compound  space group  theory  ΔE(VB1–VB2) [eV]
Li2HoBiS4  P2/m, no. 10  r2SCAN  0.95